First-principles data

Task: estimate the PET-MAD-S 1.6 (machine-learned potential) result for GaMoTa2 in Fm-3m, no. 225.
Answer: heat of formation -0.1 eV per atom